Q: What does r²SCAN give for Y6ZnGe2S14 (P3)?
A: The bulk modulus B is 64 GPa.

Task: estimate the r2SCAN+U result for Cs2RbMnO4 (Imm2).
Answer: bulk modulus B 25 GPa

Q: What does r²SCAN give for tetragonal MgTi<sub>2</sub>FeIr<sub>2</sub>Ga<sub>2</sub> (P-4m2, tetragonal)?
A: The bulk modulus B is 170 GPa.

Task: estimate the r²SCAN result for tetragonal zirconium nickel rhodium boride Zr<sub>2</sub>Ni<sub>2</sub>Rh<sub>4</sub>B (I4/mmm, tetragonal).
Answer: bulk modulus B 222 GPa